DFT results

Crystal, System, Functional, Remark, Bader charge on Al in the ground state [e], Atoms-in-molecules (AIM) charge on Al with the core vacancy present and its charge counted [e]
bare AlN(10-10), "surface Al atom (bonded to 3 N, and to N of the adsorbate; level with the adsorbate-free surface's top heavy atom; one of 2 alike) beside intact adsorbed SiMe2(NMe2)2, coverage 1.08 per nm²", r²SCAN on r²SCAN+rVV10 geometries, "at best metastable, as a reacted form is lower", 2.39, 2.64